DFT results

Q: What does r2SCAN+rVV10 give for a top Ga atom (originally bonded to 6 F) carrying 3 Cl (the surface has 3 F fewer) on sixfold-coordinated site on GaF3(01-12) (2.01 nm² surface cell) (remark: a state may be metastable)?
A: The net Bader charge on the Ga atom is 1.94 e, the total Bader charge on the ligands is -1.58 e, the outward displacement of the Ga atom is 0.19 Å, the minimum Ga-surface bond length is 1.93 Å and the number of remaining Ga–surface bonds is 3.

Task: estimate the LAK ΔSCF on r2SCAN geometries result for a Zn atom (neighbours O at 1.89, 1.96, 1.99 and 2.02 Å; nearest metal In at 2.98 Å) in amorphous indium gallium zinc oxide with an atomic ratio of In:Ga:Zn = 3:2:1 (quenched structure 2, no defects) (remark: not checked against measurements; a learned potential made the glass).
Answer: Zn 2p core-level shift (CLS) from the mean Zn binding energy in the pristine film -0.29 eV

Task: estimate the r2SCAN+rVV10 result for single Mn adatom on a free-standing pristine InSe monolayer (remark: this method missed its lab check).
Answer: binding energy at the global-minimum site with respect to the free atom, positive if bound 1.32 eV and ΔE at the most stable site vs. bulk Mn 2.14 eV

Task: estimate the rev-vdW-DF2//r2SCAN+rVV10 result for the reaction Mo(cht)(CO)3 → Mo(cht)(CO)2* + CO (Mo(cht)(CO)3 = tricarbonyl(cycloheptatriene)molybdenum) on OH- and NH-terminated β-Si3N4(0001) (6.0 OH/nm², 6.0 NH/nm²) (1.50 nm² supercell) (remark: not checked against measurements; the slab has a lower form).
Answer: reaction energy with the products still adsorbed, referenced to the separated reactants 0.58 eV, reaction energy to the fully separated products, referenced to the separated reactants 0.74 eV and by-product desorption energy 0.16 eV